{"formula": "wurtzite GaN", "sg": "P63mc", "case": "Pt substituting for Ga, 1 in 18", "xc": "r2SCAN+D3(BJ)", "net spin magnetisation per cell [μB]": 3, "largest single-site spin moment (m_max) [μB]": 1.178}
{"formula": "Ruddlesden-Popper K3Ni2F7", "case": "Se atom occupying a F lattice site (SeF) (site 3 of 3), site fraction 1/14", "xc": "r²SCAN", "remark": "not the ground state", "net spin magnetisation per cell [μB]": 8.999, "largest single-site spin moment (m_max) [μB]": 1.765}
{"formula": "γ2-Mn5Al8", "case": "Ag atom occupying a Mn lattice site (AgMn) (next to 6 Al and 6 Mn), site fraction 1/10", "xc": "r²SCAN", "remark": "doubtful", "net spin magnetisation per cell [μB]": 26.63}
{"formula": "M'-YTaO4", "sg": "P2/c", "case": "Pb substituting for Ta, 1 in 4", "xc": "vdW-DF", "net spin magnetisation per cell [μB]": 1, "largest single-site spin moment (m_max) [μB]": 0.218}
{"formula": "In5GaP5As", "sg": "Pmm2, orthorhombic", "case": "neutral P vacancy (VP) (site 1 of 5), 24-atom supercell", "xc": "rMS-RPBEl", "remark": "doubtful", "net spin magnetisation per cell [μB]": 0.482, "largest single-site spin moment (m_max) [μB]": 0.063}
{"formula": "Ba2ZnSi2O7", "sg": "C2/c, monoclinic", "case": "Rb atom occupying a Ba lattice site (RbBa), 25% Rb doping", "xc": "r²SCAN", "net spin magnetisation per cell [μB]": 1, "largest single-site spin moment (m_max) [μB]": 0.160}
{"formula": "MgSc6SnN8", "sg": "P-42m", "case": "Si substituting for N (next to 1 Mg and 3 Sc), 1 in 16", "xc": "PBEsol", "net spin magnetisation per cell [μB]": 1, "largest single-site spin moment (m_max) [μB]": 0.296}
{"formula": "FrSrF3", "sg": "Pm-3m, cubic", "case": "neutral F vacancy (VF), 35-atom supercell", "xc": "r2SCAN+D4", "net spin magnetisation per cell [μB]": 1, "largest single-site spin moment (m_max) [μB]": 0.028}